DFT results

crystal & space group & case & method & result \\
\hline
příbramite (CuSbSe$_2$) & Pnma & under biaxial strain of -2.4% in the (010) plane & PET-MAD-S 1.6 (machine-learned potential) & mean atomic volume 23 Å³/atom \\
Y$_6$ScInN$_8$ & P2/m & under biaxial strain of +1% in the (001) plane & PBE & harmonic mean of the directional hole effective masses 0.437 m₀; strain energy per atom 3.032 meV atom⁻¹; ⟨σ$_∥$⟩ (tension positive) 3.532 GPa \\
cubic K$_3$ScF$_6$ & Fm$\bar{3}$m & - & PET-OMat-S (machine-learned potential) & mean atomic volume 19 Å³/atom \\
Ba$_2$ZrTiS$_6$ & P$\bar{3}$m1 & under biaxial strain of -2.4% in the (11$\bar{2}$0) plane & PBEsol & strain energy per atom 8.637 meV atom⁻¹; ⟨σ$_∥$⟩ (tension positive) -2.382 GPa \\